1. Ba2AlSe3 (C2/m), neutral vacancy on the Se sublattice: r2SCAN+rVV10 ΔM_tot per vacancy 0.00 μB
2. LaBN2 (R-3c), neutral vacancy on the B sublattice: r2SCAN+rVV10 ΔM_tot per vacancy 1 μB
3. Zr36SiO36 (Cm), neutral vacancy on the O sublattice: DFT-PBEsol ΔM_tot per vacancy 0.00 μB
4. KCuHfTe2S (Cmcm), neutral vacancy on the Cu sublattice: r2SCAN+rVV10 ΔM_tot per vacancy 0.00 μB
5. NiCr7N8 (P4/mmm), neutral N vacancy: DFT (r2SCAN) ΔM_tot per vacancy -1.67 μB
6. VSbO5 (C2/c), neutral vacancy on the O sublattice: DFT (r2SCAN) ΔM_tot per vacancy 0.00 μB
7. CuMg2InSe4 (Cm), neutral vacancy on the Cu sublattice: r2SCAN+rVV10 ΔM_tot per vacancy 0.62 μB
8. InAlN2 (Pmc2_1), neutral vacancy on the N sublattice: DFT (r2SCAN) ΔM_tot per vacancy 0.00 μB
9. BeTiN2 (Pnma), neutral vacancy on the N sublattice: DFT (r2SCAN) ΔM_tot per vacancy 0.79 μB
10. PbCdTeO6 (P321), neutral vacancy on the O sublattice: DFT (r2SCAN) ΔM_tot per vacancy 0.00 μB
11. AlSi2S (P-3m1), neutral vacancy on the S sublattice: hybrid DFT (HSE06) ΔM_tot per vacancy 0.00 μB
12. LaMnTi2O6 (P42/nmc), neutral O vacancy: DFT (r2SCAN) ΔM_tot per vacancy 0.09 μB
13. Sr3Sc4O9 (R3), neutral vacancy on the O sublattice: DFT (r2SCAN) ΔM_tot per vacancy 0.00 μB
14. Bi2O2Se (I4/mmm), neutral vacancy on the Se sublattice: DFT (r2SCAN) ΔM_tot per vacancy 0.00 μB
15. RhAsSe (R3), neutral vacancy on the As sublattice: r2SCAN+rVV10 ΔM_tot per vacancy 0.00 μB
16. Si33C31 (Pm), neutral vacancy on the Si sublattice: DFT (r2SCAN) ΔM_tot per vacancy 0.00 μB
17. MnCoAl2 (R-3m), neutral vacancy on the Mn sublattice: DFT (r2SCAN) ΔM_tot per vacancy 0.40 μB
18. CaGd3Tb4N8 (R-3m), neutral vacancy on the N sublattice: DFT (r2SCAN) (remark: 4f moments left out) ΔM_tot per vacancy 2.78 μB
19. Ca2Mg2Zn4As2Te3Se2 (R3m), neutral vacancy on the Te sublattice: r2SCAN+rVV10 ΔM_tot per vacancy 0.00 μB
20. W(AsO3)(AsO4) (P3), neutral vacancy on the O sublattice: r2SCAN+U ΔM_tot per vacancy 0.00 μB
21. Ca8Sn2Te9 (R-3m), neutral Ca vacancy: DFT (r2SCAN) ΔM_tot per vacancy 0.00 μB
22. GeAs2O7 (P-1), neutral vacancy on the O sublattice: DFT (r2SCAN) ΔM_tot per vacancy 0.00 μB
23. Sr7Mg2Sb2Te6 (P-3m1), neutral vacancy on the Te sublattice: r2SCAN+rVV10 ΔM_tot per vacancy 0.00 μB
24. Tl4RhRu3O14 (Pmma), neutral vacancy on the O sublattice: DFT (r2SCAN) ΔM_tot per vacancy 0.00 μB